DFT results

We ran transition-state theory on HSE06-D3(BJ)//r2SCAN+rVV10 on the reaction GeH4(g) + Cl* → H* + GeH3Cl(g) (exchange with a surface group; the two bonds swap partners) at a surface Si atom on Cl/Si(110) (1.25 nm² surface cell) (remark: not checked against measurements; includes the strain of a crowded layer) and found that its log10 of the rate of crossing the barrier in s⁻¹ (from the gas at 1 Torr, per free site, 400 °C) is -13.9, its log10 of the rate of crossing the barrier in s⁻¹ (from the gas at 1 Torr, per free site, 600 °C) is -10.1, its log10 of the rate of crossing the barrier in s⁻¹ (from the gas at 1 Torr, per free site, 800 °C) is -7.6, its log10 of the rate of crossing the barrier in s⁻¹ (from the gas at 1 Torr, per free site, 1000 °C) is -6.0 and its log10 of the rate constant of crossing the barrier in s⁻¹ (from the adsorbed state, 400 °C) is -6.7.
When the etch step (*O)3SiF + HBr(g) → (*O)2SiBrF + *OH (HBr breaking the Si-O back bond) on amorphous SiO2 with a surface OH density of 4.1 nm⁻² (fourfold-coordinated Si, initially 1.56 Å from F and 1.61/1.62/1.63 Å from its O neighbors, 1.63 Å bond dissociates, 1.45 nm² simulation cell) is calculated with transition-state theory on HSE06-D3(BJ)//r2SCAN+rVV10 with a ωB97M-V cluster correction (remark: r2SCAN+rVV10 missed its lab check on barriers; one patch of a glass that a learned potential made; one site of one small amorphous model; the surface is metastable, as it has a lower form), the log10 of the rate of crossing the barrier in s⁻¹ (from the gas at 1 Torr, per free site, 25 °C) is -12.6, the log10 of the rate of crossing the barrier in s⁻¹ (from the gas at 1 Torr, per free site, 250 °C) is -6.2, the log10 of the rate of crossing the barrier in s⁻¹ (from the gas at 1 Torr, per free site, 600 °C) is -2.7, the log10 of the rate constant of crossing the barrier in s⁻¹ (from the adsorbed state, 25 °C) is -12.1, the log10 of the rate constant of crossing the barrier in s⁻¹ (from the adsorbed state, 250 °C) is -1.9 and the log10 of the rate constant of crossing the barrier in s⁻¹ (from the adsorbed state, 600 °C) is 3.4.